First-principles data

1. zinc-blende InP (space group F-43m), P on In's site, charge 0, C3v symmetry: DFT (r2SCAN) mean distance from P to 3 P neighbours (for the defect's P, 64-site cell, one k-point) 2.260 Å, net spin moment 0 μB